Ba4Sn3O10 (I4/mmm) by r²SCAN => modulus of rigidity (G) 76 GPa, modulus of elasticity 191 GPa